Simulation summary

HSE06+TS predicts that GaSiTe (space group #166) (scheme: MBD-FI, parts: layers) has an exfoliation energy per unit area (HSE06+TS-vdW) of 19.3 meV/Å².

Boltzmann equation in r²SCAN predicts that InS (indium monosulfide) (space group #58) has a wave-like tunneling fraction of the lattice thermal conductivity at 300 K from the Boltzmann transport equation with r2SCAN of 1.31 %, a lattice thermal conductivity anisotropy ratio κ_max/κ_min at 300 K (BTE, r2SCAN) of 2.86, a lattice thermal conductivity along the least conductive direction at 300 K (BTE, r2SCAN) of 3.08 W/m-K, an average phonon linewidth-to-frequency ratio at 300 K from the Boltzmann transport equation with r2SCAN of 1.69 % and a κl,avg (300 K, phonon BTE, r2SCAN) of 6.12 W/m-K.